r2SCAN+U predicts that scandium vanadium oxide (ScV2O6) in Cm, monoclinic has a B0 of 136 GPa.
r²SCAN gives strontium magnesium arsenide (SrMg2As2) in P-3m1, trigonal a computed smallest direct band-gap energy Eg,dir of 2.22 eV.
HSE predicts that Rh2TeO6 in P4_2/mnm, tetragonal has a computed bandgap energy of 1.5 eV.
r²SCAN predicts that the (111) surface of BaGdCl5 in C2/c (remark: perhaps lowered by a distortion) has a surface energy γ of 0.3 J/m².
r²SCAN predicts that cesium copper titanium selenide (Cs2Cu2TiSe4) in P4_2/mcm, tetragonal has a net spin moment of 0.0 Bohr magnetons per atom.
optB86b-vdW predicts that tin oxide (Sn2O3) in P2_1/c, monoclinic has a cell volume per atom of 15 Å^3/atom.
PBEsol, with HSE06's band energies gives ordered Mg0.2Cd0.8S in I-4, tetragonal a percentage of n-type resistivity due to acoustic-phonon scattering, rounded to the nearest 5% of 5 %, a momentum relaxation time τm of electrons of 38 fs, a mobility of electrons along the most favourable axis, calculated with full matrix elements of 320 cm²/Vs, an n-type Seebeck coefficient magnitude predicted by that model for 10¹⁸ carriers/cm³ of 250 μV/K, a m*_DOS (electrons, HSE06 bands) of 0.20 m_0 and a μn in the basal plane of a hexagonal, trigonal or tetragonal structure of 310 cm²/Vs.
r2SCAN+rVV10 predicts that 2H-WS2 in P6_3/mmc, hexagonal has an E_f of -0.9 eV atom⁻¹. As measured, WS2 (P63/mmc) has a formation enthalpy of -259.4 kJ/mol (C7, 298.15 K).
an optimally tuned hybrid with spin-orbit coupling gives CsTh2(PO4)3 in C2/c a computed bandgap energy of 8.8 eV.
strained cells' stresses (r2SCAN) gives Cu2InGaS4 in I-4 a longitudinal modulus used as AMSET input of 120 GPa.
HSE gives lithium samarium molybdenum oxide (LiSmMo2O8) in P2/c, monoclinic (remark: 4f levels left out) a computed bandgap energy of 4.4 eV.
r²SCAN predicts that the (110) surface of Bi4Ge3O12 in I-43d has an ionisation energy of 6.6 eV.
HSE gives Ag2SnTeS2 in Imm2, orthorhombic a computed bandgap energy of 0.9 eV.
r2SCAN+U, Reuss's bound at 300 K predicts that Ba4Ag2O7 in P21/c has a r2SCAN+U Reuss bulk modulus BR at 300 K of 76.6 GPa.
r²SCAN gives barium iridium oxide (BaIrO4) in P-1, triclinic a B0 of 66 GPa.
HSE06+D3 predicts that gallium aluminum telluride (GaAl2Te3) in C2/m, monoclinic has an ω_max(Γ) in HSE06 without LO-TO splitting of 436 1/cm, a HSE06-calculated ratio of the strongest infrared line's strength to the summed strength of all lines of 37 %, a HSE06 integrated intensity of the strongest infrared band of 372 km/mol per formula unit, a summed intensity of all IR-active modes per unit volume with the HSE06 hybrid functional of 5.78 km/mol per Å³ and a HSE06 frequency of the most intense IR mode of 271 1/cm.
optB86b-vdW gives the Sr-Pt-Ga compound Sr2PtGa in R3m, rhombohedral an E_f of -0.7 eV atom⁻¹.
Meep, on r2SCAN+U with the gap of HSE06 predicts that lithium nickel titanium oxide (Li5Ni3Ti2O10) in P-1, triclinic has a wire grid polarizer contrast ratio at 248 nm of 10.4 dB and a transmission of the wire grid at 248 nm of 69 %.
HSE predicts that copper platinum fluoride (CuPtF6) in P-1, triclinic has a cell volume per atom of 13 Å^3/atom.
r²SCAN predicts that the (30-32) surface of ScPtIn in P-62m has an E_vac − EF of 4.0 eV.
GGA-PBEsol gives rock salt TbTe a G of 24 GPa and an elastic modulus (E) of 65 GPa.
r²SCAN gives Ga2GeTe in I-42d, tetragonal an optical dielectric constant calculated with r2SCAN of 13.61.
r²SCAN gives the (3-2-12) face of Sr6MgZr(BO3)6 in R-3, rhombohedral (remark: may be polar) a surface energy γ of 1.2 J/m².
r²SCAN gives lithium cobalt manganese oxide (LiCoMnO4) in P4_122, tetragonal a highest magnetic moment on any atom of 2.53 μB, a net magnetization of 0.54 T and a FM stabilisation energy against the most favourable competing order of 1 meV per magnetic atom.